Calculated properties

r2SCAN gives the (112) surface of Ca2PdPt3Ge4 in P-4m2 (ending in PtGe over Ca2PdPtGe2) an outer atoms move out from slab middle (Pt) of -0.38 Å and an outer atoms move out from slab middle (Ge) of -0.09 Å.
r2SCAN gives the (001) surface of V7Al45 in C2/m (ending in Al over VAl6 and, on the other side, ending in 2 Al over 3 Al) a mean surface energy of 1.46 J/m² and a mean tensile surface stress averaged over directions of 1.5 N/m.
r2SCAN with HSE06 band edges predicts that the Va_N defect in Mg2N2Sr in No. 164 (remark: further charges may be stable) has a unpaired electrons (charge +3) of 0.00, a unpaired electrons (charge +2) of 1 and a unpaired electrons (charge +1) of 0.00.
r2SCAN predicts that a neutral Ta vacancy in ZrTaN in P4/nmm (Ta-rich) has a formation energy of 2.7 eV.
r2SCAN+rVV10 with HSE06 band edges gives a vanadium-for-magnesium substitution in Ba2Bi2Mg in No. 36 a zero phonon line (electron capture at charge +1) of 0.77 eV, a relaxation energy (electron capture at charge +1) of 0.22 eV, a mean phonon energy (electron capture at charge +1) of 13 meV, a lower bound on the Huang Rhys factor (electron capture at charge +1) of 16.4, a classical barrier to nonradiative capture (electron capture at charge +1) of 0.35 eV and an emission peak if radiative (electron capture at charge +1) of 0.55 eV.
HSE06 gives the Cd4SSe2Te (110) surface in No. 121 (Cd2TeS termination above Cd, from the bulk band edges) an electron affinity of 4.6 eV.
r2SCAN predicts that a (01-15) slab of mazorite (Ba3O8P2) (3 O termination above O) has an outer atoms move out from slab middle (O) of -0.11 Å.
r2SCAN predicts that the Bi2O6Te (001) surface in No. 64 (a half-occupied layer of Bi2Te termination above O, from the bulk band edges) has an electron affinity of 3.4 eV.